DFT results

crystal & case & method & bond length d(N-H) [Å] & bond length d(N-Si) [Å] & N–Zn bond length to the adsorbate [Å] \\
\hline
β-Si3N4(0001) with 6.0 NH2 and 6.0 NH per nm² & surface N atom (bonded to 2 H and Si, and to Zn of the adsorbate; level with the adsorbate-free surface's top heavy atom) beside intact adsorbed ZnEt2, coverage 0.67 per nm² & r²SCAN+rVV10 & 1.02 & 1.76 & 2.21 \\